Computed values

Q: What does r2SCAN give for Cs2Mg5Sn3 in I4/mmm?
A: The interband ε2 at 3 eV is 24 and the interband ε2 at 5 eV is 1.9.

Q: What does r2SCAN give for cubic TiAgAuZn in F-43m?
A: The interband ε2 at 0.5 eV is 17, the interband ε2 at 0.75 eV is 48, the interband ε2 at 1 eV is 46, the interband ε2 at 1.25 eV is 26, the interband ε2 at 1.5 eV is 16 and the interband ε2 at 2 eV is 11.

Q: What does r2SCAN give for tetragonal Ta2Ni2Ir in P4/mbm?
A: The interband ε2 at 3 eV is 27 and the interband ε2 at 5 eV is 13.

Q: What does r2SCAN give for orthorhombic SrAg2Au3 in Cmcm?
A: The interband ε2 at 0.5 eV is 48, the interband ε2 at 0.75 eV is 29, the interband ε2 at 1 eV is 37, the interband ε2 at 1.25 eV is 32, the interband ε2 at 1.5 eV is 28 and the interband ε2 at 2 eV is 15.

Task: estimate the r2SCAN result for orthorhombic CaYPtCu in Amm2.
Answer: interband ε2 at 3 eV 9.4 and interband ε2 at 5 eV 5.3

Task: estimate the r2SCAN result for Pd4PtBi in C2/m.
Answer: interband ε2 at 0.5 eV 109, interband ε2 at 0.75 eV 73, interband ε2 at 1 eV 57, interband ε2 at 1.25 eV 45, interband ε2 at 1.5 eV 33 and interband ε2 at 2 eV 24

Task: estimate the r2SCAN result for cubic Y4IrAg in F-43m.
Answer: interband ε2 at 0.5 eV 59, interband ε2 at 0.75 eV 34, interband ε2 at 1 eV 34, interband ε2 at 1.25 eV 29, interband ε2 at 1.5 eV 25 and interband ε2 at 2 eV 20

Task: estimate the r2SCAN result for MnPd3 in I4/mmm.
Answer: interband ε2 at 0.5 eV 69, interband ε2 at 0.75 eV 49, interband ε2 at 1 eV 39, interband ε2 at 1.25 eV 32, interband ε2 at 1.5 eV 22 and interband ε2 at 2 eV 26